Calculations on TaVSe5 (space group P-1) with GGA-PBEsol yield a near-Fermi-level density of states (DOS, window half-width ≈ 0.4 eV) of 0.573 states/eV per atom. Calculations on Cd4BeS4Se (space group R3m) with SG4 yield a mean atomic volume of 23 A^3/atom. With GGA-PBEsol, we obtain for K2PdPt2Te4 (space group Fmmm) (remark: doubtful: the cell and its end members may not have kept one structure) a mixing energy relative to K2Pt3Te4 and K2Pd3Te4 in the Fmmm structure of 2.940 meV per atom. Calculations on RuCoAl2 (space group Cmmm) with vdW-DF2 (remark: doubtful: it includes the strain energy of another functional's geometry) yield a formation energy from the elements of -0.6 eV per atom. With GGA-PBEsol, we obtain for TaV2MoO6 (space group R3) (at 5 GPa) (remark: doubtful: it relaxed to a cell whose proportions differ from the given one's by over 8%; without LO-TO splitting) a highest Γ-point phonon frequency of 682 cm-1. With DFT-LDA, we obtain for Sc2InAl2N5 (space group I4mm) a hole effective mass (harmonic mean over directions) of 0.523 m0. With SevenNet-0 (machine-learned potential), we obtain for FeNbO4 (space group Pnc2) (remark: not the ground state; without LO-TO splitting) a highest Γ-point phonon frequency of 799 cm-1. Experiment gives FeNbO4 (monoclinic, P2/c) a highest zone-centre phonon of 818 cm⁻¹ (Ag, highest Raman-active mode, Raman spectroscopy). Calculations on Cs2PdH4 (space group P42/mnm) (+1.2% axial strain in the [001] direction) with r²SCAN yield a theoretical direct band gap of 3.183 eV. With r2SCAN+D3(BJ), we obtain for SnGeSe4 (space group C2/m) a hole effective mass (harmonic mean over directions) of 0.412 m0. With DFT-LDA, we obtain for Ru2CoAl3 (space group P4/mmm) a mean atomic volume of 12 A^3/atom. Calculations on InSb3Se3Te3 (space group Pm) with r2SCAN+rVV10 yield a mean atomic volume of 30 A^3/atom. Calculations on Sc2InAlN4 (space group P2/m) (+3.6% uniaxial strain along [100]) with GW (G₀W₀@r2SCAN) yield a theoretical direct band gap of 2.734 eV.